{"formula": "Ag6MgF12", "sg": "#148", "xc": "r²SCAN", "vib. free energy (50 K) [meV/atom]": 36, "vib. free energy (100 K) [meV/atom]": 32, "vib. free energy (200 K) [meV/atom]": 14, "vib. free energy (298 K) [meV/atom]": -15, "vib. free energy (600 K) [meV/atom]": -144, "vib. free energy (1000 K) [meV/atom]": -374}
{"formula": "Ba2SnO2Se2", "sg": "#139", "xc": "r²SCAN", "vib. free energy (50 K) [meV/atom]": 31, "vib. free energy (100 K) [meV/atom]": 26, "vib. free energy (200 K) [meV/atom]": 6, "vib. free energy (298 K) [meV/atom]": -25, "vib. free energy (600 K) [meV/atom]": -162, "vib. free energy (1000 K) [meV/atom]": -404}
{"formula": "CoNi7", "sg": "#225", "xc": "r²SCAN", "vib. free energy (50 K) [meV/atom]": 40, "vib. free energy (100 K) [meV/atom]": 38, "vib. free energy (200 K) [meV/atom]": 25, "vib. free energy (298 K) [meV/atom]": 3, "vib. free energy (600 K) [meV/atom]": -108, "vib. free energy (1000 K) [meV/atom]": -314}
{"formula": "LaRhIrO6", "sg": "#163", "xc": "r²SCAN", "vib. free energy (50 K) [meV/atom]": 65, "vib. free energy (100 K) [meV/atom]": 63, "vib. free energy (200 K) [meV/atom]": 52, "vib. free energy (298 K) [meV/atom]": 35, "vib. free energy (600 K) [meV/atom]": -56, "vib. free energy (1000 K) [meV/atom]": -231}
{"formula": "caesium manganate", "sg": "#62", "xc": "r2SCAN+U", "vib. free energy (50 K) [meV/atom]": 54, "vib. free energy (100 K) [meV/atom]": 48, "vib. free energy (200 K) [meV/atom]": 27, "vib. free energy (298 K) [meV/atom]": -3, "vib. free energy (600 K) [meV/atom]": -133, "vib. free energy (1000 K) [meV/atom]": -360}
{"formula": "Sm3NiAlS7", "sg": "#173", "xc": "r²SCAN", "vib. free energy (50 K) [meV/atom]": 38, "vib. free energy (100 K) [meV/atom]": 35, "vib. free energy (200 K) [meV/atom]": 19, "vib. free energy (298 K) [meV/atom]": -8, "vib. free energy (600 K) [meV/atom]": -130, "vib. free energy (1000 K) [meV/atom]": -351}
{"formula": "ZnN4H8Cl2", "sg": "#12", "xc": "r2SCAN+rVV10", "vib. free energy (50 K) [meV/atom]": 216, "vib. free energy (100 K) [meV/atom]": 215, "vib. free energy (200 K) [meV/atom]": 207, "vib. free energy (298 K) [meV/atom]": 196, "vib. free energy (600 K) [meV/atom]": 138, "vib. free energy (1000 K) [meV/atom]": 24}
{"formula": "CsScGeS3", "sg": "P21/m", "xc": "r2SCAN+rVV10", "vib. free energy (50 K) [meV/atom]": 33, "vib. free energy (100 K) [meV/atom]": 29, "vib. free energy (200 K) [meV/atom]": 9, "vib. free energy (298 K) [meV/atom]": -21, "vib. free energy (600 K) [meV/atom]": -154, "vib. free energy (1000 K) [meV/atom]": -391}
{"formula": "MgZnNI", "sg": "#62", "xc": "r²SCAN", "vib. free energy (50 K) [meV/atom]": 47, "vib. free energy (100 K) [meV/atom]": 43, "vib. free energy (200 K) [meV/atom]": 24, "vib. free energy (298 K) [meV/atom]": -4, "vib. free energy (600 K) [meV/atom]": -128, "vib. free energy (1000 K) [meV/atom]": -350}
{"formula": "La2BiNiO6", "sg": "P21/c", "xc": "r2SCAN+U", "vib. free energy (50 K) [meV/atom]": 47, "vib. free energy (100 K) [meV/atom]": 44, "vib. free energy (200 K) [meV/atom]": 31, "vib. free energy (298 K) [meV/atom]": 8, "vib. free energy (600 K) [meV/atom]": -101, "vib. free energy (1000 K) [meV/atom]": -303}
{"formula": "sodium monophosphide", "sg": "#19", "xc": "r²SCAN", "vib. free energy (50 K) [meV/atom]": 36, "vib. free energy (100 K) [meV/atom]": 33, "vib. free energy (200 K) [meV/atom]": 15, "vib. free energy (298 K) [meV/atom]": -12, "vib. free energy (600 K) [meV/atom]": -138, "vib. free energy (1000 K) [meV/atom]": -364}
{"formula": "MgTiIrAl", "sg": "#216", "xc": "r²SCAN", "vib. free energy (50 K) [meV/atom]": 44, "vib. free energy (100 K) [meV/atom]": 42, "vib. free energy (200 K) [meV/atom]": 29, "vib. free energy (298 K) [meV/atom]": 7, "vib. free energy (600 K) [meV/atom]": -102, "vib. free energy (1000 K) [meV/atom]": -304}